First-principles data

HSE06 run on SrZrN2 [No. 122] finished: volume = 17.8 Å³/atom
PBEsol run on ZrTaNi2Ge4 [No. 99], +1.2% shear strain between [001] and [100] finished: calculated band gap = 0.00 eV
HSE06 run on SiSn [No. 115] (remark: doubtful) finished: calculated smallest direct gap = 0.224 eV
SCAN0 run on MnCr2SnO6 [No. 146] finished: calculated band gap = 4.38 eV